| crystal | symmetry | system | theory | remark | average DOS within approximately ±0.4 eV of the Fermi level [states/eV per atom] |
|---|---|---|---|---|---|
| NbPtSSe5Sn | - | isolated sheet | SCAN | doubtful | 0.380 |
| CHfN2Ti2 | Imm2 | neutral titanium antisite on the hafnium site (Ti_Hf), 30-atom simulation cell | r2SCAN meta-GGA | - | 0.345 |
| ScZrGa2Ge2 | Amm2 | - | r2SCAN meta-GGA | - | 0.404 |
| D019 yttrium trialuminide | - | neutral aluminum vacancy (V_Al), 24-atom simulation cell | r2SCAN meta-GGA | - | 0.379 |
| PdTeSe | P3m1 | P substituting for Se, 25% P | DFT (PBEsol) | - | 0.394 |
| FH2In | P4/mmm | sulfur dopant on a fluorine site (S_F), 1-in-8 replacement | DFT (PBEsol) | - | 0.108 |
| C4NbTa2Ti | P2/m | neutral titanium vacancy (V_Ti), 32-atom simulation cell | rSCAN | - | 0.262 |
| NbTi3O8 | Cmmm | neutral H interstitial, 24-atom cell | r2SCAN meta-GGA | - | 0.386 |